Calculated properties

RbNaO (P4/nmm), holes; HSE06 with spin–orbit coupling; S (600 K, doping 1e+18 cm⁻³) 850 μV/K; S (600 K, doping 1e+19 cm⁻³) 652 μV/K; S (600 K, doping 1e+20 cm⁻³) 455 μV/K; S (600 K, doping 1e+21 cm⁻³) 266 μV/K